r2SCAN run on Y6Cu2Ag (Immm) finished: unscreened intraband plasma energy = 1.83 eV, lowest unscreened intraband plasma energy over electric-field directions = 1.43 eV, lowest plasmon excitation energy = 12.00 eV, plasmonic quality factor −ε1/ε2 at 633 nm = 0.41, total solar absorptance of an opaque surface = 41 %, T_vis of a 10 nm film = 31 %
r²SCAN+rVV10 run on LaScTe4Y2 (P2/m) finished: unscreened intraband plasma energy = 4.93 eV, lowest plasmon excitation energy = 15.78 eV, plasmonic quality factor −ε1/ε2 at 633 nm = 0.34, total solar absorptance of an opaque surface = 48 %, T_vis of a 10 nm film = 75 %, width of the photon-energy range with hyperbolic dispersion = 0.00 eV
r2SCAN run on ScMn2Al4 (I4/mmm) finished: unscreened intraband plasma energy = 3.03 eV, lowest plasmon excitation energy = 16.23 eV, total solar absorptance of an opaque surface = 46 %, T_vis of a 10 nm film = 27 %, average interband ε₂ between 800 and 2500 nm = 34
r2SCAN run on Au4Mg2Ni (I4/mmm) finished: unscreened intraband plasma energy = 4.08 eV, lowest unscreened intraband plasma energy over electric-field directions = 3.45 eV, lowest plasmon excitation energy = 8.73 eV, plasmonic quality factor −ε1/ε2 at 633 nm = 0.40, total solar absorptance of an opaque surface = 31 %, T_vis of a 10 nm film = 18 %
r2SCAN run on AgZnAl2 (P2/m) finished: unscreened intraband plasma energy = 8.85 eV, lowest unscreened intraband plasma energy over electric-field directions = 7.38 eV, lowest plasmon excitation energy = 14.18 eV, plasmonic quality factor −ε1/ε2 at 633 nm = 1.1, total solar absorptance of an opaque surface = 19 %, T_vis of a 10 nm film = 17 %
r2SCAN run on CoNb4Si (P4/mcc) finished: unscreened intraband plasma energy = 2.69 eV, lowest unscreened intraband plasma energy over electric-field directions = 2.51 eV, lowest plasmon excitation energy = 19.68 eV, total solar absorptance of an opaque surface = 40 %, T_vis of a 10 nm film = 14 %, width of the photon-energy range with hyperbolic dispersion = 0.00 eV
r2SCAN run on AsPd3Sn2 (Cmc21) finished: unscreened intraband plasma energy = 3.82 eV, lowest unscreened intraband plasma energy over electric-field directions = 3.54 eV, lowest plasmon excitation energy = 15.34 eV, plasmonic quality factor −ε1/ε2 at 633 nm = 0.18, total solar absorptance of an opaque surface = 37 %, T_vis of a 10 nm film = 22 %
r2SCAN run on YRuAl11 (C2/m) finished: unscreened intraband plasma energy = 5.06 eV, lowest unscreened intraband plasma energy over electric-field directions = 4.08 eV, lowest plasmon excitation energy = 16.26 eV, plasmonic quality factor −ε1/ε2 at 633 nm = 0.47, total solar absorptance of an opaque surface = 28 %, T_vis of a 10 nm film = 14 %
r2SCAN run on CuPdScY (F-43m) finished: unscreened intraband plasma energy = 5.56 eV, lowest plasmon excitation energy = 11.91 eV, plasmonic quality factor −ε1/ε2 at 633 nm = 0.62, total solar absorptance of an opaque surface = 39 %, T_vis of a 10 nm film = 51 %, average interband ε₂ between 800 and 2500 nm = 14
r2SCAN run on Y2PtSe (Cmcm) finished: unscreened intraband plasma energy = 3.15 eV, lowest unscreened intraband plasma energy over electric-field directions = 1.77 eV, lowest plasmon excitation energy = 15.29 eV, total solar absorptance of an opaque surface = 54 %, T_vis of a 10 nm film = 46 %, width of the photon-energy range with hyperbolic dispersion = 0.00 eV
r2SCAN run on B6Co2La (Immm) finished: unscreened intraband plasma energy = 2.82 eV, lowest unscreened intraband plasma energy over electric-field directions = 1.71 eV, lowest plasmon excitation energy = 17.82 eV, total solar absorptance of an opaque surface = 50 %, T_vis of a 10 nm film = 31 %, width of the photon-energy range with hyperbolic dispersion = 0.00 eV
r2SCAN run on Pb2Pt3Se2 (Cmcm) finished: unscreened intraband plasma energy = 2.45 eV, lowest unscreened intraband plasma energy over electric-field directions = 1.91 eV, lowest plasmon excitation energy = 11.83 eV, total solar absorptance of an opaque surface = 51 %, T_vis of a 10 nm film = 26 %, width of the photon-energy range with hyperbolic dispersion = 0.00 eV